{"compound": "CuAu-ordered In₀.₅Al₀.₅As", "space_group": "P4̄m2", "method": "HSE06 with spin-orbit coupling where it matters, at 300 K", "HSE06 hole DOS mass [m_0]": 0.31}
{"compound": "ordered Cd₀.₈Zn₀.₂S", "space_group": "Cmc2₁", "system": "carriers: holes", "method": "HSE06 with spin-orbit coupling where it matters, at 300 K", "HSE06 hole DOS mass [m_0]": 1.33}
{"compound": "CdBaP", "space_group": "C2/m", "method": "HSE06 with spin-orbit coupling where it matters, at 300 K", "HSE06 hole DOS mass [m_0]": 2.23}
{"compound": "Zn₂Ca₃P₄", "space_group": "C2/m", "method": "HSE06 with spin-orbit coupling where it matters, at 300 K", "HSE06 hole DOS mass [m_0]": 0.45}
{"compound": "CdCuAgSiTe₄", "space_group": "I4̄", "method": "HSE06 with spin-orbit coupling where it matters, at 300 K", "HSE06 hole DOS mass [m_0]": 0.59}
{"compound": "BeGeAsP", "space_group": "Cc", "method": "HSE06 with spin-orbit coupling where it matters, at 300 K", "HSE06 hole DOS mass [m_0]": 0.39}
{"compound": "AlBe₂AgTe₄", "space_group": "I4̄", "method": "HSE06 with spin-orbit coupling where it matters, at 300 K", "HSE06 hole DOS mass [m_0]": 0.44}
{"compound": "Cu2Cd3P10", "space_group": "R3m", "method": "HSE06 with spin-orbit coupling where it matters, at 300 K", "HSE06 hole DOS mass [m_0]": 1.45}
{"compound": "ZnTl₂GeTe₄", "space_group": "I4̄2m", "method": "HSE06 with spin-orbit coupling where it matters, at 300 K", "HSE06 hole DOS mass [m_0]": 1.15}
{"compound": "InMg₂CuSe₄", "space_group": "Pmn2₁", "system": "carriers: holes", "method": "HSE06 with spin-orbit coupling where it matters, at 300 K", "HSE06 hole DOS mass [m_0]": 1.38}
{"compound": "Al₂Ca₃P₄", "space_group": "C2/c", "method": "HSE06 with spin-orbit coupling where it matters, at 300 K", "HSE06 hole DOS mass [m_0]": 0.49}
{"compound": "zinc-blende GeSi", "space_group": "F-43m", "method": "HSE06 with spin-orbit coupling where it matters, at 300 K", "HSE06 hole DOS mass [m_0]": 0.52}